HfSnS2Se2 in Cm by optB88-vdW => theoretical E$_g$ 0.0 eV
Ti$_2$W$_3$Ni in C2, No. 5 by LDA => near-Fermi-level density of states (DOS, window half-width ≈ 0.2 eV) 0.985 states/eV per atom